Calculated properties

orthorhombic Ba$_{2}$MgAg$_{3}$Zn$_{4}$ (C222, orthorhombic), $\mathrm{Al_{Zn}}$ (site 1 of 3), 1 in 12 by DFT (PBEsol) → density of states within about 0.4 eV of the Fermi level 0.576 states/eV per atom
tetragonal ordered Ta$_{0.5}$Nb$_{0.5}$Mo (P4/mmm, tetragonal) by DFT-LDA → density of states within about 0.4 eV of the Fermi level 0.658 states/eV per atom
orthorhombic MnFe$_{5}$CoNi (Immm, orthorhombic), $\mathrm{V_{Ni}}^{0}$, 32-atom cell by DFT (PBEsol) → density of states within about 0.4 eV of the Fermi level 1.149 states/eV per atom, spin polarisation near the Fermi level 5.58 %, net spin moment of the cell 63.62 μB, largest spin moment on one atom 2.510 μB
Ca2Ir4ZnGa3 (P-4m2), neutral Ga-on-Ir antisite (site 3 of 3), 30-atom cell by r2SCAN meta-GGA → density of states within about 0.4 eV of the Fermi level 0.418 states/eV per atom